Calculated properties

According to PBEsol0, CaTiO3 (calcium titanium oxide) in Pm-3m has a calculated smallest valence-to-conduction band gap at the same k-point of 4.501 eV. Measurements on CaTiO3 (orthorhombic perovskite, Pnma) find a smallest direct gap of 3.5 eV (Gamma-Gamma, approximate).